Simulation summary

Calculations on VSiO3 (R-3) (temperature: 600) with Boltzmann equation in the hybrid HSE06 (remark: without scattering by spins) yield an average lattice thermal conductivity at 600 K (HSE06) of 13.7 W/(m·K), a LTC in the most thermally resistive direction at 600 K from the phonon Boltzmann equation at the HSE06 level of 12.94 W/(m·K) and a highest-to-lowest directional ratio of lattice thermal conductivity κ_l at 600 K obtained by solving the BTE with HSE06 of 1.09.